{"formula": "TiNi5Si", "sg": "P4/mmm", "case": "neutral Ni vacancy (11-fold site), 28-atom cell", "xc": "LDA", "density of states within about 0.4 eV of the Fermi energy [states/eV per atom]": 0.388}
{"formula": "rocksalt SrPo", "case": "(110)-oriented surface, 11.9 Å thick film", "xc": "rev-vdW-DF2", "VBM depth below vacuum [eV]": 4.13}
{"formula": "GeSiC₂", "sg": "Ama2", "xc": "r2SCAN+SOC", "remark": "doubtful: it includes the strain energy of another functional's geometry", "ΔE_f [eV atom⁻¹]": 0.87}
{"formula": "V₂WFe", "sg": "Fm3̄m", "xc": "MACE-MPA-0 (machine-learned potential)", "arithmetic mean of the Voigt and Reuss shear moduli [GPa]": 85.58, "Hill Young's modulus E_H [GPa]": 232.0, "stiffness matrix element C11 [GPa]": 391.3, "stiffness matrix element C12 [GPa]": 205.8, "stiffness matrix element C44 [GPa]": 81.09, "Poisson's ratio (Voigt–Reuss–Hill average)": 0.355}
{"formula": "Zr6C3N", "sg": "C2", "xc": "GGA-PBEsol", "longitudinal wave speed c_L in a polycrystal [km/s]": 7.052, "polycrystalline shear wave velocity [km/s]": 4.184, "Debye temperature from elastic wave velocities [K]": 558.5}
{"formula": "TiCoSi", "sg": "P6̄2m", "case": "Au_Si (next to 6 Co and 3 Ti), Au doping level: 16.7%", "xc": "OFR2", "remark": "doubtful: the average over energy may be far from the value at the Fermi level itself, and can even change the other way", "density of states within about 0.4 eV of the Fermi energy [states/eV per atom]": 0.747}
{"formula": "RbAg₂Cl₃", "sg": "Immm", "xc": "MACE-MPA-0+D3(BJ) (machine-learned potential)", "frequency of the lowest Γ-point optical mode (negative values denote imaginary frequencies) [cm⁻¹]": 22.50}
{"formula": "La₃ZnO₆", "sg": "Cmc2₁", "case": "neutral Zn_La (site 1 of 2), supercell size: 40 atoms", "xc": "BEEF-vdW", "density of states within about 0.4 eV of the Fermi energy [states/eV per atom]": 0.997}